Calculated properties

[r²SCAN+rVV10] otherwise H-covered Si(001)-2×1 with rebonded SB steps, reaction SiH2CH3* + H* → SiH2* + CH4(g) (elimination from an adsorbed fragment; the group's CH3 leaves with the other site's H) at two neighbouring rebonded atoms at a step's foot (Si-SiH2CH3 and Si-H), 4.73 nm² cell (remark: not checked against measurements): ΔE‡ (from the start of the path) = 2.95 eV
[rev-vdW-DF2//r²SCAN+rVV10] GaF3(01-12) slab with one more GaF3 unit, ligand transfer F* + AlCl(CH3)2 → CH3* + AlFCl(CH3), which hands CH3 to the added Ga atom (originally bonded to 6 F), 2.01 nm² cell (remark: r2SCAN+rVV10 missed its lab check on barriers; a higher saddle may lie on the way; a lower path may exist; the barrier may be largely the molecule's release from another site): activation energy from the adsorbed state = 1.63 eV, apparent activation barrier relative to the separated reactants = -0.39 eV, transition-state energy relative to the adsorbed products = 1.34 eV
[HSE06-D3(BJ)//r²SCAN+rVV10] Ge(111), with one H on each top Ge atom, etch step I(g) → I (on its neighbour Ge), with the surface's Ge-Ge (the named bond) parted, which frees GeI3 (the first reaction of I• near the Ge-Ge back bond of (*Ge)GeI3), 1.25 nm² cell (remark: this method missed its lab check on barriers; a barrierless path may exist; a lower path may exist; another bond may react more easily; semilocal DFT tends to lower or remove radicals' barriers): activation energy from the adsorbed state = 0.82 eV, reverse barrier = 1.27 eV
[rev-vdW-DF2//r²SCAN+rVV10] 2×2 In adatom structure of clean InN(000-1), reaction Al(CH3)3(g) → Al(CH3)2* + CH3* (dissociative adsorption; Al(CH3)2 goes to the N rest atom and CH3 to the In adatom) at an adatom and the nearest rest atom (bare In and bare N), 1.30 nm² cell (remark: r2SCAN+rVV10 missed its lab check on barriers): activation energy from the adsorbed state = 0.02 eV, relative energy of the transition state (zero = separated reactants) = -2.42 eV, reverse barrier = 0.80 eV